At the r2SCAN on HSE06 geometries level, a Zr_i center in m-zirconium dioxide (charge -1, spin 1/2, about C1 symmetry, nucleus: Zr with 6 O at 2.13 to 2.48 Å and 2 Zr at 2.63 to 2.67 Å, part of the defect, 2.67 Å from the atom with the most spin) (remark: hardly checked against measurements for such a metal; much of the isotropic part may be the PAW potential's error; the isotropic part is numerically unsure by about 3 MHz; the orbital term is left out, and may be large; the isotropic part lacks core polarization; in a test radical the isotropic part was over 25% off the all-electron value) shows a ⁹¹Zr isotropic hyperfine coupling constant of -82.5 MHz.